First-principles data

formula; space group; functional; CIELAB lightness L*; a* value; b*; CIELAB chroma
Au4In2SnSb; Fmmm, no. 69; r²SCAN; 93; -1; -1; 2
GaV2O4; I4_1/amd, no. 141; r2SCAN+U; 43; -2; -4; 4
Ta2NiRh; I4/mmm, no. 139; r²SCAN; 84; -2; 7; 8
Sr3Mg2Zn7; R-3m; r²SCAN; 87; 1; 7; 7
MoMn3N; Pm-3m, no. 221; r²SCAN; 80; -1; 3; 3
Ti2NbN3; Immm; r²SCAN; 92; -2; 17; 17
LaCo; R-3m, no. 166; r2SCAN+rVV10; 79; -3; 1; 3
MgNiB4; Pbam, no. 55; r²SCAN; 70; 0.00; -1; 1
Rh2AgB; R3m; r²SCAN; 79; 1; 6; 7
TiMnAs; P-62m, no. 189; r²SCAN; 76; 1; 4; 4
BaAu4Ge2; C2/m; r²SCAN; 79; -2; 5; 5
Zr3Cu2AuAl3; P-62m; r²SCAN; 78; 1; 1; 2
Ba3Cu4Si2; C2/m, no. 12; r²SCAN; 76; 0.00; 5; 5
PtAu8Zn2; C2/m, no. 12; r²SCAN; 83; 3; 10; 11
Sc8CAs3Te4; R-3m, no. 166; r²SCAN; 64; 3; -4; 5
MgAu6Zn2; P-3m1, no. 164; r²SCAN; 90; 3; 10; 11
La2Au3Zn5; Ibam, no. 72; r²SCAN; 82; 0.00; 6; 6
RuCu2Zn5; I4/mmm, no. 139; r²SCAN; 75; 6; -4; 7
Ag4Zn; R-3m; r²SCAN; 95; -1; 4; 4
USc2NbC4; P2/m, no. 10; r²SCAN; 74; -3; 2; 4
Ho2OsB6; Pbam; r²SCAN; 73; 0.00; 0.00; 0.00
CaRhAs2; P4/nmm; r²SCAN; 77; -6; 4; 7
MgIn3Ga; P-1, no. 2; r²SCAN; 94; 0.00; 0.00; 0.00
La3Rh8In; R3m, no. 160; r²SCAN; 82; 1; 7; 7